First-principles data

Formula  System  Theory  Remark  Result
atomic N/InP(110), clean surface  coverage of 0.68 × 10¹⁴ cm⁻²  r2SCAN+rVV10  this method missed its lab check; a bond of the surface opens  ΔE_ads (negative means binding) -3.27 eV; adsorption energy relative to ½ N2 1.53 eV
HNEt2 adsorbed on Si(100)-(2×1), with one H on each dimer atom  molecular adsorbate, areal density 0.85 nm⁻²  HSE06-D3//r2SCAN+rVV10  not checked against measurements  ΔE_ads (negative means binding) -0.43 eV
Al(CH3)2F adsorbed on Rh(111)  -  rev-vdW-DF2  this method missed its lab check; some starts fell apart, so it may be short-lived  binding energy to the surface (negative if bound) -1.95 eV; formation energy taking Al(s), CH4(g), HF(g) and H2(g) as the reference states -2.04 eV
atomic Cl adsorbed on bare TiN(111), ending in Ti  coverage 1.08 per nm²  r2SCAN+rVV10  this method missed its lab check; the slab's magnetism is unchecked; the slab's magnetism is probably much exaggerated  ΔE_ads (negative means binding) -5.39 eV; adsorption energy relative to ½ Cl2 -4.08 eV
SiH2(NHtBu)2 adsorbed on fluorinated β-Ga2O3(010), with 2.9 terminal F and 8.7 bridging F per nm²  molecular adsorbate, areal density 0.49 nm⁻²  RPBE-D3//r2SCAN+rVV10  not checked against measurements; the surface is metastable, as it has a lower form; at best metastable, as a reacted form is lower in r2SCAN+rVV10; a bond of the surface opens  ΔE_ads (negative means binding) -1.77 eV
HexSH adsorbed on α-cristobalite SiO2(101) with 4.9 single silanols per nm²  molecular adsorbate, areal density 0.61 nm⁻²  RPBE-D3//r2SCAN+rVV10  the same calculation in r2SCAN+rVV10 missed its lab check  ΔE_ads (negative means binding) -0.75 eV
N2H4 on chlorinated rutile TiO2(110) (2.6 terminal Cl and 2.6 bridging Cl per nm²)  molecular adsorbate, areal density 0.87 nm⁻²  rev-vdW-DF2//r2SCAN+rVV10  not checked against measurements; depends on the slab's thickness  ΔE_ads (negative means binding) -2.02 eV
CH3C(CH2)OH adsorbed on Ru(10-15)  -  RPBE//rev-vdW-DF2  the same calculation in rev-vdW-DF2 missed its lab check  binding energy to the surface (negative if bound) -0.87 eV; formation energy (gas-phase references: CH4, H2O, H2) 2.85 eV
TaF5 adsorbed on amorphous Al2O3 with 7.2 OH per nm²  coverage 0.90 per nm², intact  RPBE-D3//r2SCAN+rVV10  not checked against measurements; one small patch, and a learned potential made the glass; counts from the monomer, though the vapour can be largely dimers; the surface is metastable, as it has a lower form; a bond of the surface opens  ΔE_ads (negative means binding) -1.60 eV
SiCl4 adsorption on fluorinated rutile-phase GeO2(110) (5.6 F_t and 5.6 F_br per nm²)  molecular adsorbate, areal density 0.93 nm⁻²  RPBE-D3//r2SCAN+rVV10  not checked against measurements; depends on the slab's thickness  ΔE_ads (negative means binding) -0.32 eV
cyclo[C(CH2CH3)(SiI3)CHCHCHCH]/CoSi2(111) adsorption system (Si-terminated surface)  -  r2SCAN+rVV10//rev-vdW-DF2  the same calculation in rev-vdW-DF2 missed its lab check  binding energy to the surface (negative if bound) -0.83 eV; reaction energy of formation from gaseous CH4, SiH4, HI and H2 5.04 eV
NH3 adsorbed on Mo(110)  -  rev-vdW-DF2  this method missed its lab check  binding energy to the surface (negative if bound) -1.12 eV